Ba4InSbO8 [Cmmm]; Meep, on r²SCAN with the gap of HSE06; efficiency of a flat lens's zone at 532 nm: 24.7 %
PbBi2Nb2O9 [Cmc2_1]; Meep, on r²SCAN with the gap of HSE06; efficiency of a flat lens's zone at 532 nm: 54.7 %
Ga2Te3 [Cc], gap: HSE06, wavelength: 532, pitch: 239, height: 266; an index that was given by hand (remark: with an index that was given by hand); efficiency of a flat lens's zone at 532 nm: 24 %; film's refractive index n at 532 nm: 3.35; film's extinction coefficient k at 532 nm: 0.25
Sr2Bi4Ti5O18 [P1]; Meep, on r²SCAN with the gap of HSE06; efficiency of a flat lens's zone at 532 nm: 48 %
BaAu2O4 [I4_1/a], gap: HSE06, wavelength: 532, pitch: 239, height: 266; Meep, on r²SCAN with the gap of HSE06; efficiency of a flat lens's zone at 532 nm: 55 %